Calculated properties

Formula & Case & Theory & Result \\
\hline
ζ-niobium pentoxide & -1.5% [100] uniaxial strain & DFT (PBEsol) & energy relative to the unstrained structure 1.974 meV per atom; axial stress under uniaxial loading (tensile positive) -3.403 GPa \\
inverse perovskite lithium barium hydride & - & SevenNet-0 (machine-learned potential) & formation energy from the elements -0.6 eV/atom \\